First-principles data

Compound  Case  Functional  Remark  log10(k/s⁻¹) from the adsorbed state at 250 °C
a-HfO<sub>2</sub> with a surface OH coverage of 6.7 per nm²  reaction O-H* + Hf(MeCp)2Me(OMe) → O-Hf(MeCp)2Me* + MeOH (Hf(MeCp)2Me(OMe) = methoxo(methyl)bis(methylcyclopentadienyl)hafnium) at a full inhibitor layer of ethanol (bound by EtOH + OH* → C2H5O* + H2O; 5.9 per nm²), less one molecule per cell,, 1.19 nm² periodic slab, gas held at 10 Pa  transition-state theory on HSE06-D3(BJ)//r²SCAN+rVV10  not checked against measurements; a spectator ligand has slipped on or left its metal; one patch of a glass that a learned potential made; with estimated vibrations  -16.3